According to r2SCAN + Kubo-Greenwood on PBEsol geometries, aluminum atoms randomly occupying osmium lattice sites in AlOs (Pm-3m) (6.1 per 100 lattice sites, or 12% of the Os sites, atoms at rest, averaged over directions) (remark: not checked against measurements; spin-orbit coupling, which is left out, would probably raise it) has a residual resistivity ρ0 of 63.2 micro-ohm cm and a ρ_res/c (c = defect concentration) of 10 μΩ cm per % of sites. At the rev-vdW-DF2 on r2SCAN+rVV10 geometries level, one NO molecule in a-Si4O5N2 (at one cell's bottleneck, in a ring of 7 Si, 3 N and 4 O atoms, centred 2.13 Å from the nearest atom of the undisturbed glass, closest contact N to O 2.39 Å) (remark: not checked against measurements; a learned potential made the glass; the search can miss sites where the gas takes an electron or reacts) shows a gas permeation barrier, taken as the maximum insertion energy along the easiest path through the glass with respect to the free gas of 1.71 eV and an overall diffusion barrier along the optimal minimum-energy path (MEP) through the glass, referenced to the lowest-energy site of 1.88 eV.